Task: estimate the GGA-PBEsol result for a (11$\bar{2}$0) slab of ordered CuTe$_{0.5}$Se$_{0.5}$ [P$\bar{6}$m2] (8.1 Å thick layer).
Answer: density of states within about 0.2 eV of the Fermi energy 0.731 states/eV per atom

Task: estimate the r²SCAN result for a two-dimensional crystal of 3R-MoSSe (2 layers thick).
Answer: computed lowest direct band-gap energy E$_{dir}$ 1.196 eV

Q: What does r²SCAN give for CGeSi$_2$ [Pmn2$_1$]?
A: The density of states within about 0.2 eV of the Fermi energy is 0.111 states/eV per atom.

Task: estimate the r2SCAN+D3(BJ)-ATM result for a two-dimensional crystal of CuO$_2$Sn [P4mm] (1 layer thick) (remark: doubtful).
Answer: work function Φ 5.34 eV